Formula & Space group & System & Method & Remark & Result \\
\hline
YScIn2N4 & R-3m & - & DFT-PBEsol & without LO-TO splitting & highest optical phonon frequency at Γ 578 cm-1 \\
VZn$_{3}$ & Pm$\bar{3}$m & at 2 GPa & DFT (LDA) & - & density of states within about 0.2 eV of the Fermi energy 0.445 states/eV per atom; average band velocity magnitude at E$_{F}$ 3.887 10⁵ m/s \\
Be$_{5}$Pd & F$\bar{4}$3m & - & DFT (LDA) & - & Poisson's ratio (Voigt–Reuss–Hill average) 0.155; longitudinal acoustic velocity (polycrystalline average) 8.548 km/s; polycrystalline transverse sound velocity 5.462 km/s; Debye temperature from elastic wave velocities 874.1 K \\
antifluorite Na$_{2}$Te & - & +1.6% uniaxial strain along [110], other dimensions held & WC & - & calculated E$_{g}$ (direct) 1.967 eV \\